With HSE06, we obtain for Cu₂GeLa₂Mg₂Si₃ [C2] (with the lattice vectors of Mg₂La₂Ag₂Si₃Ge) a density of states N(E) averaged over approximately E_F ± 0.2 eV of 0.358 states/eV per atom.